Computed values

Task: estimate the HSE06 result for cesium rubidium oxide (CsRbO) [F-43m].
Answer: formation energy -0.83 eV atom⁻¹

Q: What does r2SCAN give for intermetallic SmCd3 [Fm-3m]?
A: The formation energy is -0.35 eV atom⁻¹.

Q: What does r2SCAN give for half-Heusler LiZnAs [F-43m]?
A: The formation energy is -0.62 eV atom⁻¹.

Task: estimate the HSE06 result for Cs2ThF6 [P-31m].
Answer: formation energy -3.67 eV atom⁻¹

Task: estimate the r2SCAN+rVV10 result for potassium silver oxide (KAgO2) [Pmmm].
Answer: formation energy -0.82 eV atom⁻¹

Q: What does PBE give for Co3Sb4O6F6 [I-43m]?
A: The formation energy is -1.49 eV atom⁻¹.

Task: estimate the r2SCAN result for SnCaSiO5 [P-1].
Answer: formation energy -2.75 eV atom⁻¹

Task: estimate the r2SCAN+rVV10 result for Bi2AcO4Cl [P4/mmm].
Answer: formation energy -2.20 eV atom⁻¹